Calculated properties

When a (11$\bar{2}$0)-oriented ordered Mg$_{0.4}$Zn$_{0.6}$Se$_{0.8}$Te$_{0.2}$ surface (No. 160) (8.2 Å thick film) is calculated with HSEsol+SOC, the IP is 6.22 eV. When the neutral point defect H$_{\mathrm{i}}$ in In$_{3}$Sc$_{4}$N$_{7}$ (No. 44) (28-atom supercell, elemental reference states) is calculated with DFT (LDA) (remark: doubtful: it includes the strain energy of another functional's geometry), the formation energy E$_{f}$ is 0.92 eV. We ran hybrid DFT (HSE06) on the point defect Sn$_{\mathrm{Sb}}$ in PbFrSb (No. 12) (1/12 substitution) and found that its average DOS within approximately ±0.4 eV of the Fermi level is 0.169 states/eV per atom. We ran DFT (PBEsol) on a neutral O vacancy (site 6 of 8) in Na2Te3Mo3O16 (C2) (24-atom cell) (remark: doubtful: the run may have ended in a false, metastable or unconverged electronic or spin state) and found that its net magnetic moment of the simulation cell (spin only) is 2 μB. When a (001)-oriented GaTi$_{2}$ surface (No. 63) (9.1 Å thick film) is calculated with r2SCAN+SOC, the average DOS within approximately ±0.2 eV of the Fermi level is 1.352 states/eV per atom. When the neutral point defect V$_{\mathrm{La}}$ (13-fold site) in Sn$_{3}$Co$_{2}$La$_{9}$ (No. 164) (28-atom supercell, elemental reference states) is calculated with DFT (LDA) (remark: doubtful: it includes the strain energy of another functional's geometry), the formation energy E$_{f}$ is 1.86 eV. When the (010) surface of MnAlB (C2/m) (4.4 Å film) is calculated with r2SCAN+rVV10, the E$_{vac}$ − E$_{F}$ is 4.62 eV. We ran hybrid DFT (HSE06) on a (001)-oriented SnInCu$_{2}$ surface (No. 59) (21.3 Å thick film) and found that its E$_{vac}$ − E$_{F}$ is 3.86 eV. When the neutral point defect V$_{\mathrm{Sn}}$ in SnFe$_{3}$Ta$_{2}$ (No. 194) (36-atom supercell, elemental reference states) is calculated with hybrid DFT (HSE06) (remark: doubtful: it includes the strain energy of another functional's geometry), the formation energy E$_{f}$ is 2.58 eV. When the point defect Cd$_{\mathrm{Mg}}$ in Au$_{2}$Mg$_{2}$Ca (No. 139) (1/10 substitution) is calculated with DFT (r2SCAN), the average DOS within approximately ±0.4 eV of the Fermi level is 0.413 states/eV per atom. When the point defect C$_{\mathrm{S}}$ (site 1 of 3) in ZrS$_{3}$ (No. 11) (1/24 substitution) is calculated with hybrid DFT (HSE06) (remark: doubtful: it includes the strain energy of another functional's geometry), the substitution energy E$_{sub}$ is 4.11 eV. We ran rMS-RPBEl on a (010)-oriented ZrSc$_{5}$N$_{6}$ surface (No. 12) (14.3 Å thick film) and found that its average DOS within approximately ±0.2 eV of the Fermi level is 0.147 states/eV per atom. We ran DFT (r2SCAN) on an isolated sheet of ordered PtS$_{0.5}$Se$_{1.5}$ and found that its unit-cell edge length a is 3.660 angstrom, its unit-cell edge length b is 12.68 angstrom and its thickness excluding van der Waals radii is 2.801 angstrom. When a (110) film of Sr2Sn2Bi (about 9 Å thick (on the ordered crystal's own axes)) is calculated with DFT (PBEsol), the average DOS within approximately ±0.2 eV of the Fermi level is 0.635 states/eV per atom. We ran DFT (LDA) on the point defect I$_{\mathrm{Te}}$ in 2H-WTe$_{2}$ (No. 194) (1/16 substitution) (remark: doubtful: it includes the strain energy of another functional's geometry) and found that its substitution energy E$_{sub}$ is 0.33 eV. When MoTa$_{3}$ (No. 74) is calculated with EAM (force field), the volume is 17.3 Å³/atom. We ran r2SCAN+D3(BJ) on the (0001) surface of In2Te3 (R-3c) (6.7 Å film) (remark: doubtful: it includes the strain energy of another functional's geometry) and found that its surface energy σ is 0.22 J/m². We ran PET-OMAD-S (machine-learned potential) on SnTe3 (P4/nmm) and found that its E$_{f}$ is -0.12 eV/atom. When the point defect Ge$_{\mathrm{As}}$ in CuPd$_{7}$As$_{2}$ (No. 139) (1/6 substitution) is calculated with DFT (r2SCAN), the average DOS within approximately ±0.4 eV of the Fermi level is 0.445 states/eV per atom. We ran DFT (LDA) on CsVS3 (P-1) and found that its average DOS within approximately ±0.2 eV of the Fermi level is 0.472 states/eV per atom, its spin polarisation near the Fermi level is -19.01 % and its largest atomic spin magnetic moment is 0.237 μB. When the (110) surface of Hf2MnRh (Fm-3m) (4.5 Å film) is calculated with hybrid DFT (HSE06), the magnetic moment per atom is 0.63 μ_B/atom. When the point defect Ga$_{\mathrm{Zn}}$ in Zn$_{4}$P$_{6}$N$_{12}$O (No. 217) (1/8 substitution) is calculated with DFT (LDA), the net magnetic moment of the simulation cell (spin only) is 0.998 μB and the largest atomic spin magnetic moment is 0.307 μB. When the point defect In$_{\mathrm{Sn}}$ in SnCa$_{2}$O$_{4}$ (No. 74) (1/4 substitution) is calculated with DFT (r2SCAN), the substitution energy E$_{sub}$ is 2.45 eV. We ran PET-MAD-S 1.6 (machine-learned potential) on Ir$_{2}$LaSiGe (No. 24) and found that its volume is 18.1 Å³/atom. When a (100)-oriented Al$_{3}$Pt surface (No. 62) (13.7 Å thick film) is calculated with HSE12s, the average DOS within approximately ±0.2 eV of the Fermi level is 0.295 states/eV per atom. When Mg2Ge2PSb2As (C2) is calculated with DFT (r2SCAN), the B$_{0}$ is 53 GPa. When a (11$\bar{2}$0)-oriented ordered LiBa$_{0.5}$Ca$_{0.5}$P surface (No. 164) (11.0 Å thick film) is calculated with DFT (LDA) (remark: doubtful: it includes the strain energy of another functional's geometry), the surface energy σ is 0.83 J/m². We ran hybrid DFT (HSE06) on Ba3SrCu2Si4O14 (Cm) and found that its polycrystalline shear modulus in the Voigt-Reuss-Hill approximation is 44.21 GPa, its aggregate Young's modulus Y (VRH) is 114.3 GPa, its largest atomic spin magnetic moment is 0.783 μB, its mixing energy relative to Ba$_{2}$CuSi$_{2}$O$_{7}$ and Sr$_{2}$CuSi$_{2}$O$_{7}$ in the P$\bar{4}$21m structure is -0.043 meV atom⁻¹, its Hill-averaged Poisson ratio is 0.292 and its polycrystalline P-wave velocity is 5.810 km s⁻¹. When the point defect In$_{\mathrm{Sn}}$ in BiSn$_{2}$Cu$_{3}$ (No. 194) (1/12 substitution) is calculated with DFT (r2SCAN), the average DOS within approximately ±0.4 eV of the Fermi level is 0.371 states/eV per atom. When the point defect Se$_{\mathrm{O}}$ (site 1 of 2) in Ni$_{4}$CaO$_{8}$ (No. 166) (1/16 substitution) is calculated with PBEsol+DMFT, the highest long-lived on-site d-electron moment in the paramagnetic (PM) phase is 1.797 μB and the highest instantaneous on-site magnetic moment of the d electrons is 1.855 μB. When the point defect Co$_{\mathrm{Zn}}$ in chalcopyrite ZnSiAs$_{2}$ (1/8 substitution) is calculated with MACE-MPA-0 (machine-learned potential), the substitution energy E$_{sub}$ is 1.10 eV. We ran hybrid DFT (HSE06) on CuAuBa$_{2}$ (No. 225) and found that its theoretical VBM–CBM gap is 0.00 eV.